We ran HSE06-D3(BJ)//r2SCAN+rVV10 on the reaction O-H* + Mo(MeCp)(CO)2(NO) → O-Mo(CO)2(NO)* + MeCpH (Mo(MeCp)(CO)2(NO) = dicarbonyl(methylcyclopentadienyl)(nitrosyl)molybdenum) at a full inhibitor layer of acetylacetone (enol) (bound by Hacac + OH* → C5H7O2* + H2O; 3.6 per nm²), less one molecule per cell, on amorphous Al2O3 with 7.2 OH/nm² (1.11 nm² surface unit cell) (remark: not checked against measurements; one patch of a glass that a learned potential made; the slab has a lower form) and found that its energy of the transition state with respect to the separated reactants is 1.41 eV, its energy barrier with respect to the adsorbed state is 2.08 eV, its shift of the transition-state energy by the inhibitor, inhibited less uninhibited surface, each at its best site is 1.20 eV, its ΔE_rxn (separated reactants → adsorbed products) is 0.87 eV and its overall reaction energy, separated reactants to separated products is 0.81 eV. When gaseous CoCp(NH3)⁻ (quartet, in loosely held pieces, anion of: ammine(cyclopentadienyl)cobalt) is calculated with ωB97X-D3(BJ) (remark: a structure keeps a stray imaginary mode; the ion is at best metastable), the zero-point energy E_ZP is 3.155 eV. We ran non-spin-polarized r2SCAN+rVV10//rev-vdW-DF2 in VASP on the loss of one H atom from adsorbed CH2OH to the Rh(211) surface, leaving CHOH* and H* (remark: the same calculation in rev-vdW-DF2 missed its lab check; these minima needn't be the lowest) and found that its forward E_b with the local minimum just ahead of the TS on the path as initial state is 0.067 eV and its reverse barrier from the local minimum just after the transition state is 0.689 eV. When the Si adatom on RuSi(110) (CsCl-type, Ru/Si-terminated) (surface reconstruction not considered) is calculated with RPBE (remark: not checked against measurements), the E_f^eff at 300 °C (relative to stoichiometric bulk) is 0.22 eV.